Simulation summary

According to RPBE, Be3ZnSTeSe2 [Cm] has a mh* (harmonic average over directions) of 0.363 m₀ and an excess enthalpy over a mechanical mixture of R3m Be3ZnSSe3 and R3m Be3ZnSTe3 of 19.23 meV per atom.

According to rev-vdW-DF2, a sheet of alpha-PtO2 [P-3m1] (2 layers) has a mh* (harmonic average over directions) of 2.132 m₀.

According to PBEsol+D3(BJ), Cd2ZnCl6 [C2/m] (remark: doubtful) has a mh* (harmonic average over directions) of 1.676 m₀.

According to PBE, CsK2RbI2Br2 [I-4m2] (remark: doubtful) has a mh* (harmonic average over directions) of 1.134 m₀.